H₂ adsorbed on the (110) face of molybdenum already covered with 1.7 cyclopentadienyl ligands per square nanometer, lateral cell area: 1.75 nm² by rev-vdW-DF2 (remark: this method missed its lab check on clean surfaces; it may split as it lands; the clean surface's cell may differ in width) => change in adsorption energy from the clean surface (positive if weaker) 0.02 eV
RuCp2 adsorbed on Ru(0001) precovered with 1.9 (Cp) per nm², lateral cell area: 1.59 nm² by r²SCAN+rVV10//rev-vdW-DF2 (remark: the same calculation in rev-vdW-DF2 missed its lab check on clean surfaces; it binds differently on the clean surface) => change in adsorption energy from the clean surface (positive if weaker) 0.70 eV
RhCl(PF₃)₂ on C₂H₅/Rh(111) at a precoverage of 5.1 C₂H₅/nm², lateral cell area: 1.57 nm² by RPBE//rev-vdW-DF2 (remark: the same calculation in rev-vdW-DF2 missed its lab check on clean surfaces; it may split as it lands) => change in adsorption energy from the clean surface (positive if weaker) 2.53 eV